DFT results

## Ir$_{2}$ZrGe (Cmcm, orthorhombic)
r2SCAN results
electric field gradient (EFG) V$_{zz}$ at zirconium nuclei: 3.76 ×10²¹ V/m²
quadrupole asymmetry parameter for zirconium: 0.43
Zr quadrupolar coupling magnitude: 16.0 MHz
highest Zr NQR frequency: 4.65 MHz
electric field gradient (EFG) V$_{zz}$ at germanium nuclei: 3.21 ×10²¹ V/m²
quadrupole asymmetry parameter for germanium: 0.50